First-principles data

* LaOs [P63/mmc], (10-10) surface: DFT-r2SCAN (remark: on (10−10), C next to La, H to Os) energy of CH4's fragments side by side in r2SCAN -0.31 eV
* strontium oxide (SrO) [P6$_3$/mmc], (11$\bar{2}$16) surface: DFT-r2SCAN (remark: on (1 1 −2 16), C next to Sr, H to O) energy of CH4's fragments side by side in r2SCAN -0.09 eV
* Y$_2$NiRu [Fm$\bar{3}$m], (110) surface: DFT-r2SCAN (remark: on (110), C next to Ru and Y, H to Ni, Ru and Y) energy of CH4's fragments side by side in r2SCAN -1.08 eV